DFT results

Task: estimate the r2SCAN+rVV10 result for a wurtzite Al0.86Sc0.14N(0001) capacitor with shorted WSi2(110) electrodes (8 cation planes thick, ordered alloy with zigzag chains of the rarer cation, tetragonal WSi2 strained to fit the film, abrupt single-domain model, planes counted from the interface that the polarization points away from) (remark: not checked against measurements; the electrode is strained by up to 7.7%; an electrode reconstructed).
Answer: g(E_F) for cation layer 7 0.0070 per eV per cation and g(E_F) for cation layer 8 0.024 per eV per cation